r²SCAN predicts that the (010) surface of InV2O5 (space group Cmcm) has a specific surface energy of 1.13 J/m^2. r2SCAN, against HSE06's band edges gives phosphorus incorporated on the sulfur sublattice (P$_\text{S}$) in TeSO$_4$ (space group Cc) a depth of the defect's deepest level from the nearer band edge of 2.07 eV and a dopant acceptor ionisation energy from the valence-band edge of 2.07 eV. r²SCAN predicts that ScTi$_7$Al$_{24}$ (space group P4/mmm) has a B$_0$ of 112 GPa. r2SCAN+rVV10 gives Ba$_2$Bi (space group I4/mmm) a cell volume per atom of 44.4 Å^3/atom.